Simulation summary

[DFT-LDA] TaMoRh3Co3 (P-6m2), neutral Mo-on-Co antisite, 24-atom cell, from the pure elements (remark: doubtful: it includes the strain energy of another functional's geometry): formation enthalpy = 0.3 eV
[optB88-vdW] Ba2SiSe5 (Cm, No. 8), neutral vacant Si site, relative to the pure elements, supercell of 32 atoms (remark: doubtful: it includes the strain energy of another functional's geometry): formation enthalpy = 2.9 eV
[r2SCAN meta-GGA] Ga3AlSb4 (C222_1, No. 20), neutral vacant Ga site (site 2 of 2), relative to the pure elements, supercell of 32 atoms (remark: doubtful): formation enthalpy = 2.8 eV
[r2SCAN meta-GGA] MgCdZn4Te6 (Pmm2, No. 25), neutral vacant Te site (site 5 of 6), relative to the pure elements, supercell of 24 atoms: formation enthalpy = 3.3 eV
[MACE-MPA-0+D3(BJ) (machine-learned potential)] Zr2Sn3Se10 (C2/m, No. 12), neutral interstitial H atom, relative to the pure elements, supercell of 30 atoms: formation enthalpy = 0.1 eV
[SOGGA11] RbBaHgBi (F-43m, No. 216), neutral Ba antisite on the Rb site, relative to the pure elements, supercell of 32 atoms (remark: doubtful): formation enthalpy = -1.1 eV
[SevenNet-0 (machine-learned potential)] TiNbFe4 (F-43m), neutral Nb-on-Ti antisite, 24-atom cell, from the pure elements: formation enthalpy = 0.6 eV
[HSE06 hybrid DFT] InAl5As6 (R3, No. 146), neutral In self-interstitial, relative to the pure elements, supercell of 24 atoms (remark: doubtful: it includes the strain energy of another functional's geometry): formation enthalpy = 4.0 eV
[PET-OMAD-S (machine-learned potential)] Sc5Ru4Ga (P4/mmm, No. 123), neutral vacant Sc site (site 3 of 3), relative to the pure elements, supercell of 40 atoms: formation enthalpy = 3.5 eV
[MACE-MPA-0 (machine-learned potential)] NiZn2Al6 (P31m), neutral Zn vacancy, 27-atom cell, from the pure elements: formation enthalpy = 0.8 eV
[SevenNet-0 (machine-learned potential)] Y2Pd4CuGa3 (P-4m2, No. 115), neutral Cu antisite on the Ga site (5-fold site), relative to the pure elements, supercell of 40 atoms: formation enthalpy = 1.2 eV
[HSE06 hybrid DFT] CsCl-type CaPd (Pm-3m), neutral N interstitial, 32-atom cell, Ca-rich (remark: doubtful: it includes the strain energy of another functional's geometry): formation enthalpy = 0.1 eV